DFT results

HSE06 on r2SCAN geometries run on amorphous gallium zinc oxide with an atomic Ga:Zn ratio of 2:1, Zn atom (bonded to 4 O; to 5 O without the defect; 2.49 Å from the defect) at an O vacancy holding two H (charge 0; as two H on metals; the missing O was bonded to 3 Ga; nearest metals Ga at 1.6 Å, Ga at 2.2 Å, Ga at 3.1 Å, Zn at 3.2 Å and Ga at 3.3 Å) (remark: such values missed their lab check; a learned potential made the glass) finished: quadrupole coupling C_Q of ⁶⁷Zn = -22.0 MHz
r2SCAN meta-GGA run on a-InGaZnO4 at a low density of 5.24 g/cm³, Ga atom (bonded to 4 O; 3.11 Å from the defect) at an O vacancy (charge 0; the missing O was bonded to 1 In and 2 Zn; nearest metals In at 1.7 Å, Zn at 1.7 Å, Zn at 2.9 Å, Ga at 3.1 Å and Ga at 3.3 Å) (remark: such values missed their lab check; a learned potential made the glass) finished: quadrupole coupling C_Q of ⁷¹Ga = -12.1 MHz, field-gradient asymmetry η = 0.61
ωB97X-D3(BJ) run on gaseous HfCl⁻, triplet, anion of: hafnium monochloride finished: Hirshfeld charge on the Hf atom = -0.60 e, Hirshfeld charge on the Cl atom = -0.40 e, Hirshfeld spin population on the Hf atom = 1.96, Hirshfeld spin population on the Cl atom = 0.04
LAK ΔSCF on r2SCAN geometries run on amorphous In-Ga-Zn oxide (In:Ga:Zn = 1:3:2), O atom (neighbours Ga at 1.84 Å (which has 4 O), Ga at 1.85 Å (4 O), Zn at 1.97 Å (4 O)), defect-free, quenched sample 2 (remark: not checked against measurements; a learned potential made the glass) finished: core-level O 1s binding-energy shift (relative to its element's mean in the defect-free film) = 0.60 eV
PBE0-D3(BJ) run on gas-phase reaction WCl5(SMe) → WCl5 + SMe (remark: not checked against measurements; spin-orbit coupling is treated only roughly) finished: bond dissociation enthalpy at 298 K = 141.8 kJ/mol, reaction entropy at 298 K and 1 bar = 164 J/(mol K)
DLPNO-CCSD(T)/CBS//B3LYP-D4 plus ωB97M-V/SMD solvation run on Si–Cl bond rupture in liquid water by H2O attack on SiH(SiH3)2–Cl (a model cluster for halogen-etched Si), alt. to lowest path found, direct mechanism with no adduct intermediate, pure H₂O, 3 additional explicit H₂O (remark: this method missed its lab check) finished: Gibbs energy barrier at 25 °C (largest rise from the reactants or any minimum reached first) = 47.8 kJ/mol
r2SCAN on HSE06 geometries run on ferroelectric orthorhombic hafnium dioxide, interstitial O (O_i), charge -1, spin 1/2, about C1 symmetry, nucleus: Hf with 8 O at 2.06 to 2.49 Å, 2.1 Å from the atom with the most spin (remark: this charge is never the stable one; the electron may be partly the host's own; the isotropic part lacks core polarization) finished: isotropic ¹⁷⁷Hf hyperfine coupling a = -24.0 MHz, axial ¹⁷⁷Hf hyperfine coupling b (A∥ = a + 2b) = 0.91 MHz
PBE0-D3(BJ) run on gas-phase reaction GeF4 + H2S → GeF3(SH) + HF (remark: not checked against measurements; the barrier from the reactants' complex may be much higher) finished: activation enthalpy at 298 K (one step, from separated reactants) = 70.2 kJ/mol, activation entropy at 298 K and 1 bar (one step, from separated reactants) = -136 J/(mol K)
rev-vdW-DF2 run on SiBr4 on Si-terminated hexagonal MoSi2(10-11) finished: zero-point energy change on adsorption = 0.02 eV, net Bader charge on the adsorbate = -0.02 e, work function change on adsorption (one adsorbate per 1.07 nm²) = -0.19 eV, highest harmonic wavenumber of the adsorbate = 473 cm-1
r2SCAN ΔSCF on r2SCAN+rVV10 geometries run on (101)-oriented α-cristobalite SiO2 with a single-silanol surface concentration of 4.9 × 10¹⁴ cm⁻², N atom (in C7H13N2Zr; bonded to 2 H and Zr; accepting an H bond from O) of the adsorbed product of the step O-Zr(C5H5)(NMe2)2* + NH3 → O-Zr(C5H5)(NH2)(NMe2)* + HNMe2 (earlier: ZrCp(NMe2)3 binds at O-H and loses NMe2 as HNMe2), areal coverage of 0.61 per square nanometer (remark: not checked against measurements; the product may have lower forms) finished: core-level N 1s binding-energy shift (relative to N bonded to 3 H in gaseous NH3) = -2.16 eV, initial-state part of the N 1s shift (relative to N bonded to 3 H in gaseous NH3) = 0.23 eV, final-state (screening) part of the N 1s shift (relative to N bonded to 3 H in gaseous NH3) = -2.39 eV
rev-vdW-DF2 run on N2H4* → NH2NH* + H* on Rh(111) precovered with 6.0 Cl/nm², supercell area of 1.01 nm² finished: N-H distance in the transition state (breaking bond) = 1.57 Å, magnitude of the transition state's imaginary frequency (rigid slab) = 910 cm-1, net Bader charge on the adsorbate in the transition state = 0.09 e, zero-point correction to the forward barrier = -0.25 eV
r2SCAN meta-GGA run on cubic platinum dialuminide [Fm-3m, no. 225], fluorite lattice, pulled along [100], free to deform laterally and in shear (remark: not checked against measurements; in r2SCAN an instability sets in before the peak) finished: engineering tensile strain at the peak stress = 55 %
rev-vdW-DF2 run on SiF4 on the Si-terminated (021) facet of TiSi2 in the C49 structure (axis convention a < c < b) (remark: this method missed its lab check) finished: adsorption energy (negative if bound) = -0.19 eV, formation energy (against HF(g), SiH4(g) and H2(g)) = -5.34 eV
PBEsol ΔSCF on r2SCAN+rVV10 geometries run on bare RuAl (110) substrate, C atom (in C4H10AlO; bonded to H, O and 2 C) of reacted AlMe2(OiPr) (split into C4H10AlO (on Al and Ru) and CH3 (on Ru)), areal coverage of 1.00 per square nanometer (remark: not checked against measurements; other products may be lower) finished: core-level C 1s binding-energy shift (relative to C bonded to H, O and 2 C in gaseous AlMe2(OiPr), after adding the adsorbate-free surface's work function) = -0.52 eV
r2SCAN meta-GGA run on In-Ga-Zn oxide (amorphous, 1:4:1 metal atomic ratio), 12 Zn atoms, defect-free, melt-quenched sample 1 (remark: not checked against measurements; a learned potential made the glass) finished: standard deviation over atoms of the initial-state Zn 1s shift = 0.32 eV, lowest initial-state Zn 1s binding-energy shift (relative to their mean) = -0.45 eV, highest initial-state Zn 1s binding-energy shift (relative to their mean) = 0.63 eV
r2SCAN+rVV10 run on antipolar orthorhombic (Pbca) Hf0.5Zr0.5O2 with Al on 12.5% of the cation sites and Nb on 12.5% of the cation sites, stress-free, one quasi-random Hf12Zr12Al4Nb4O64 cell (remark: not checked against measurements) finished: energy relative to the polar Pca21 phase = 23.2 meV per formula unit